Formula & Case & Functional & Remark & Result \\
\hline
Fe_6 cluster on 1L-WS₂ & lowest-energy structure lying parallel to the surface & r2SCAN+rVV10 & the flat form isn't level & shortest intracluster Fe–Fe distance 2.29 angstrom; closest contact with a surface S atom 2.13 angstrom; cluster charge by Bader (QTAIM) partitioning 1.40 e; total Hirshfeld spin moment of the cluster 18.2 μB; E_adh (vs. isolated cluster at its as-adsorbed geometry, positive if bound) 3.75 eV \\
Fe cluster with 3 atoms on Co(0001) & lowest-energy structure lying parallel to the surface & RPBE & - & shortest intracluster Fe–Fe distance 2.68 angstrom; closest contact with a surface Co atom 2.34 angstrom; cluster charge by Bader (QTAIM) partitioning 0.54 e; total Hirshfeld spin moment of the cluster 9.6 μB; E_adh (vs. isolated cluster at its as-adsorbed geometry, positive if bound) 7.42 eV \\
supported Fe_2 cluster on 1L HfS₂ (1T polytype) & energetically preferred 3D or upright adsorption geometry & r2SCAN+rVV10 & - & shortest intracluster Fe–Fe distance 2.34 angstrom; closest contact with a surface S atom 2.22 angstrom; cluster charge by Bader (QTAIM) partitioning 0.78 e; total Hirshfeld spin moment of the cluster 6.3 μB; E_adh (vs. isolated cluster at its as-adsorbed geometry, positive if bound) 3.41 eV \\
cluster of 6 Fe atoms on the clean β-Si₃N₄(0001) surface & energetically preferred 3D or upright adsorption geometry & r2SCAN+rVV10 & the surface is metastable, as it has a lower form & shortest intracluster Fe–Fe distance 2.35 angstrom; closest contact with a surface N atom 1.91 angstrom; cluster charge by Bader (QTAIM) partitioning 2.53 e; total Hirshfeld spin moment of the cluster 19.5 μB; E_adh (vs. isolated cluster at its as-adsorbed geometry, positive if bound) 15.11 eV \\
a 4-atom Fe cluster on bare ZrN(100) & lowest heaped or upright form & r2SCAN+rVV10 & - & shortest intracluster Fe–Fe distance 2.27 angstrom; closest contact with a surface N atom 1.87 angstrom; cluster charge by Bader (QTAIM) partitioning -0.65 e; total Hirshfeld spin moment of the cluster 10.8 μB; E_adh (vs. isolated cluster at its as-adsorbed geometry, positive if bound) 5.92 eV \\
Fe ad-cluster of 6 atoms on a freestanding MoS₂ sheet one layer thick, lacking one in 16 of its top S atoms & energetically preferred 3D or upright adsorption geometry & r2SCAN+rVV10 & - & shortest intracluster Fe–Fe distance 2.29 angstrom; closest contact with a surface S atom 2.25 angstrom; cluster charge by Bader (QTAIM) partitioning 1.87 e; total Hirshfeld spin moment of the cluster 16.8 μB; E_adh (vs. isolated cluster at its as-adsorbed geometry, positive if bound) 6.66 eV \\
Fe 5-atom cluster supported on TiN(111) with a complete NH layer occupying the next layer of N sites & lowest-energy structure lying parallel to the surface & r2SCAN+rVV10 & its magnetic state differs between methods; an idealized termination; the flat form isn't level & shortest intracluster Fe–Fe distance 2.45 angstrom; closest contact with a surface N atom 1.93 angstrom; cluster charge by Bader (QTAIM) partitioning 2.65 e; total Hirshfeld spin moment of the cluster 16.8 μB; E_adh (vs. isolated cluster at its as-adsorbed geometry, positive if bound) 6.62 eV \\